Computed values

According to r2SCAN meta-GGA, RbIrS2 [R-3m] has a relative energy of the chalcopyrite form of 146 meV per atom. According to r2SCAN meta-GGA, NaScS₂ [No. 166] has a relative energy of the chalcopyrite form of 239 meV per atom.